Calculated properties

We ran r2SCAN meta-GGA on a (110) film of NiFe (about 9 Å thick ({100} on the underlying cubic axes)) and found that its workfunction is 4.61 eV.
When the (100) surface of Ba2Cu4Zn5 (C2/m) (15.3 Å film) is calculated with rev-vdW-DF2, the workfunction is 2.61 eV.
When the (010) facet of CuRh₅Y₆ (Cmmm) (14.3 Å film) is calculated with HSE06 hybrid DFT, the workfunction is 3.38 eV.
We ran HSE06 hybrid DFT on the (110) facet of In₂GeSTe₂ (I4mm) (8.9 Å film) (remark: doubtful: the cell's symmetry or starting geometry may have kept it from a lower structure) and found that its workfunction is 4.32 eV.
When the (100) surface of Ta3WMo (C2/m) (13.1 Å film) is calculated with DFT (PBEsol), the workfunction is 4.03 eV.
We ran vdW-DF2 on the (001) facet of MnP-type nickel monosilicide (5.5 Å film) and found that its workfunction is 4.83 eV. Experimentally, NiSi (Pnma) has a work function of 4.7 eV.
We ran HSE06 hybrid DFT on the (010) facet of Ag₃Au (C2/m) (8.6 Å film) and found that its workfunction is 4.21 eV.
When the (100) facet of SnTa₂Se₄ (Imm2) (6.8 Å film) is calculated with r2SCAN meta-GGA, the workfunction is 4.38 eV.
When a (0001) film of Au2In3 (about 13 Å thick, with Sn for the outermost In) is calculated with GAM, the workfunction is 3.89 eV.
When the (010) facet of Sr₂GeAsSb (P1̄) (14.0 Å film) is calculated with rVV10, the workfunction is 3.42 eV.
We ran PBEsol+SOC on the (112̄0) facet of Ga₂Gd (P6/mmm) (8.4 Å film) and found that its workfunction is 4.23 eV.
When the (112̄0) facet of Sn₂Ir₃Ti₂ (R3m) (4.4 Å film) is calculated with optB88-vdW, the workfunction is 4.40 eV.
We ran HISS on the (110) facet of Zn₂AgLa (Fm3̄m) (9.7 Å film) and found that its workfunction is 3.50 eV.
We ran DFT (PBEsol) on the (100) facet of SnZnPdIr (I4̄m2) (8.3 Å film) and found that its workfunction is 4.62 eV.
We ran DFT (PBEsol) on the (110) facet of Al₉Nb₂Ta (C2/m) (10.5 Å film) and found that its workfunction is 4.01 eV.
We ran r2SCAN meta-GGA on the (010) surface of Ca2CrSbO6 (P21/c) (8.3 Å film) and found that its workfunction is 4.84 eV.